Simulation summary

Calculations on Ba₆Ag₂As (No. 14) with DFT-r2SCAN yield a d_NN(Ba–As) of 3.18 Å and a d_NN(Ba–Ag) of 3.42 Å.

Calculations on CaLa2Al2 (Cmmm) with DFT-r2SCAN yield an Al–Al nearest-neighbor distance of 2.64 Å, a d_NN(La–Al) of 3.30 Å and a d_NN(Ca–Al) of 3.31 Å.

Calculations on GdMgPd (No. 189) with DFT-r2SCAN yield a d_NN(Mg–Pd) of 2.72 Å and a d_NN(Gd–Pd) of 3.04 Å.

With DFT-r2SCAN, we obtain for Mg₃RuGa₂ (No. 71) a d_NN(Ru–Ga) of 2.52 Å, a d_NN(Mg–Ru) of 2.73 Å and a d_NN(Mg–Ga) of 2.78 Å.

Calculations on EuHfSb₂ (No. 166) with r2SCAN+rVV10 yield a d_NN(Hf–Sb) of 2.93 Å and a d_NN(Eu–Sb) of 3.18 Å.

With DFT-r2SCAN, we obtain for ZrNiPt₂ (No. 139) a Pt–Pt nearest-neighbor distance of 2.78 Å and a d_NN(Zr–Ni) of 2.78 Å.

Calculations on MgPd₃B (No. 127) with DFT-r2SCAN yield a d_NN(Pd–B) of 2.07 Å and a d_NN(Mg–Pd) of 2.68 Å.

Calculations on C₁₂H₁₁N₅O₂S (No. 7) with r2SCAN+rVV10 yield a d_NN(H–N) of 1.02 Å, a d_NN(C–H) of 1.08 Å, a d_NN(O–N) of 1.23 Å, a d_NN(C–N) of 1.34 Å and a d_NN(C–S) of 1.68 Å.